formula  symmetry  functional  result
Sr2Cu2HfS5 (strontium copper hafnium sulfide)  C2/m  DFT (r2SCAN)  3d-projected electron count per Cu site in the occupied bands 9.7; copper 3d band centre (filled states only, valence band top at zero) -2.25 eV; 5d-projected electron count per Hf site in the occupied bands 2.7; 3p-projected electron count per S site in the occupied bands 5.0; sulfur 3p band centre (filled states only, valence band top at zero) -3.57 eV
Ba2SrTaO6 (barium strontium tantalum oxide)  P21/c  DFT (r2SCAN)  Drude plasma frequency 0.55 eV; v_F,rms 0.75 ×10⁵ m/s; resistivity–mean free path product (ρλ) 128 ×10⁻¹⁶ Ω m²; lowest free-carrier plasma energy 0.50 eV; maximum Drude plasma frequency 0.63 eV; product of resistivity and electron mean free path along the most favourable axis 103 ×10⁻¹⁶ Ω m²
C3N3Cl3  C2/c  r²SCAN+rVV10  2p-projected electron count per C site in the occupied bands 1.9; carbon 2p band centre (filled states only, valence band top at zero) -5.45 eV; 2p-projected electron count per N site in the occupied bands 3.7; nitrogen 2p band centre (filled states only, valence band top at zero) -3.32 eV; 3p-projected electron count per Cl site in the occupied bands 5.0; chlorine 3p band centre (filled states only, valence band top at zero) -2.02 eV
intermetallic Mg2Rh3In3  Immm  DFT (r2SCAN)  4d-projected electron count per Rh site in the occupied bands 8.6; occupied Rh 4d band centre relative to E_F -2.33 eV; 5s-projected electron count per In site in the occupied bands 1.1; occupied In 5s band centre relative to E_F -6.61 eV; 5p-projected electron count per In site in the occupied bands 2.3; occupied In 5p band centre relative to E_F -3.75 eV